Calculated properties

formula & symmetry & system & theory & remark & result \\
\hline
hydroxyl-covered (0001) face of alpha-Al$_2$O$_3$ bearing 15.3 bridged OH groups per square nanometre & - & C atom (in C4H10Ga; bonded to 2 H, C and Ga; one of 2 alike) of the adsorbed product of the step O-H* + GaEt3 → O-GaEt2* + C2H6, adsorbate coverage of 0.73 per nm² & r²SCAN on r²SCAN+rVV10 geometries & the product may have lower forms & ground-state Bader charge of C -0.33 e \\
non-crystalline Si$_3$N$_4$ functionalized with NH$_2$ at 4.3 groups/nm² and NH at 4.3 groups/nm² & - & C atom (in a molecule with no bond to the surface; bonded to H, O and 2 C) of intact adsorbed iPrOH, adsorbate coverage of 0.86 per nm² & r²SCAN on r²SCAN+rVV10 geometries & one small patch, and a learned potential made the glass; the surface is metastable, as it has a lower form & ground-state Bader charge of C 0.55 e; QTAIM charge of C in the presence of the core hole, including the hole's charge -0.55 e; increase in the adsorbate's Bader electron population with the core hole (an overestimate of the charge transfer) 0.08 \\
dimerized Si(100) (2×1) with a monolayer of H, one on each dimer atom & - & C atom (in C7H9Mn; bonded to 3 H and C) of the adsorbed product of the step Si-H* + Mn(EtCp)2 → Si-Mn(EtCp)* + EtCpH, adsorbate coverage of 0.85 per nm² & r²SCAN on r²SCAN+rVV10 geometries & the product may have lower forms & ground-state Bader charge of C 0.02 e; QTAIM charge of C in the presence of the core hole, including the hole's charge -1.12 e; increase in the adsorbate's Bader electron population with the core hole (an overestimate of the charge transfer) 0.14 \\
W(110) (clean surface) & - & C atom (in C4H10O2P; bonded to 2 H, C and P) of reacted BuPO3H2 (split into C4H10O2P (on W) and OH (on W)), adsorbate coverage of 0.67 per nm² & r²SCAN on r²SCAN+rVV10 geometries & other products may be lower & ground-state Bader charge of C -0.56 e; QTAIM charge of C in the presence of the core hole, including the hole's charge -1.31 e; increase in the adsorbate's Bader electron population with the core hole (an overestimate of the charge transfer) 0.57 \\
baddeleyite (zirconia) & - & Cl dopant on an O site adjacent to a C dopant on an O site (ClO–CO), charge +3, on the O site with 3 Zr at 2.05 to 2.16 Å, atom: C with 2 O at 1.44 to 1.53 Å and 5 Zr at 2.44 to 2.83 Å, part of the defect & r²SCAN & - & ground-state Bader charge of C 0.04 e \\
hydroxylated monoclinic HfO2(-111), with 2.3 terminal OH and 2.3 bridging OH per nm² & - & C atom (in C16H41HfN4; bonded to 2 H, N and C; C-N 1.47 Å, C-C 1.52 Å; one of 5 alike) of reacted Hf(NEt2)4 (turned into C16H41HfN4 (with H from the slab, on O)), coverage 0.57 per nm² & r²SCAN on r²SCAN+rVV10 geometries & other products may be lower & ground-state Bader charge of C 0.37 e; QTAIM charge of C in the presence of the core hole, including the hole's charge -0.72 e; increase in the adsorbate's Bader electron population with the core hole (an overestimate of the charge transfer) 0.11; spread of initial-state C 1s binding-energy shifts over like sites (maximum minus minimum) 0.19 eV \\
α-cristobalite SiO2(101) with 4.9 single silanols per nm² & - & C atom (in C10H10O3Sc; bonded to H, 2 C and Sc; C-C 1.47 to 1.52 Å, C-Sc 2.31 Å) of the adsorbed product of the step O-Sc(C5H5)2* + O3 → O-Sc(C5H5)(C5H5O3)* (earlier: ScCp3 binds at O-H and loses Cp as CpH), coverage 0.61 per nm² & r²SCAN on r²SCAN+rVV10 geometries & the product may have lower forms & ground-state Bader charge of C -0.31 e; QTAIM charge of C in the presence of the core hole, including the hole's charge -1.15 e; increase in the adsorbate's Bader electron population with the core hole (an overestimate of the charge transfer) 0.11 \\
cubic RuTi & Pm-3m, No. 221 & C bound to the Ru vacancy, 1 Ru and 4 Ti around the carbon atom & r²SCAN & - & Bader charge on C -1.52 e; carbon atomic volume V from Bader partitioning 11.9 Å³ \\
clean (100)-oriented MgO surface & - & C atom (bonded to 3 H and N; one of 8 alike) of intact adsorbed Zr(NMe2)4, adsorbate coverage of 0.71 per nm² & r²SCAN on r²SCAN+rVV10 geometries & - & ground-state Bader charge of C 0.39 e; QTAIM charge of C in the presence of the core hole, including the hole's charge -0.77 e; increase in the adsorbate's Bader electron population with the core hole (an overestimate of the charge transfer) 0.11; spread of initial-state C 1s binding-energy shifts over like sites (maximum minus minimum) 0.51 eV \\
AlN(0001), with NH2 on three in four of the top Al atoms and NH3 on the rest & - & C atom (in CO2; bonded to 2 O, and to N of the surface) of reacted CO2 (turned into CH2NO2 (with NH2 from the slab, on Al)), coverage 1.00 per nm² & r²SCAN on r²SCAN+rVV10 geometries & the slab has an unscreened polarization field; other products may be lower & ground-state Bader charge of C 2.15 e \\
hydroxylated hexagonal La2O3(0001), with 10.0 OH per nm² & - & C atom (in C7H12NOZr; bonded to 3 H and N; one of 2 alike) of the adsorbed product of the step O-Zr(C5H5)(NMe2)2* + H2O → O-Zr(C5H5)(NMe2)(OH)* + HNMe2 (earlier: ZrCp(NMe2)3 binds at O-H and loses NMe2 as HNMe2), coverage 0.83 per nm² & r²SCAN on r²SCAN+rVV10 geometries & one of several forms of this termination; the surface is metastable, as it has a lower form; the product may have lower forms; a little less sure, as it converged slowly & QTAIM charge of C in the presence of the core hole, including the hole's charge -0.76 e; increase in the adsorbate's Bader electron population with the core hole (an overestimate of the charge transfer) 0.13 \\
OH-terminated anatase TiO$_2$(001) (4.7 terminal OH nm⁻²) & - & C atom (in C11H19O2Ti; bonded to 3 H and O) of the adsorbed product of the step O-Ti(C5Me5)(OMe)2* + H2O → O-Ti(C5Me5)(OH)(OMe)* + MeOH (earlier: Ti(C5Me5)(OMe)3 binds at O-H and loses OMe as MeOH), adsorbate coverage of 0.78 per nm² & r²SCAN on r²SCAN+rVV10 geometries & the real surface's full reconstruction is left out; the product may have lower forms & ground-state Bader charge of C 0.50 e; QTAIM charge of C in the presence of the core hole, including the hole's charge -0.55 e; increase in the adsorbate's Bader electron population with the core hole (an overestimate of the charge transfer) 0.14 \\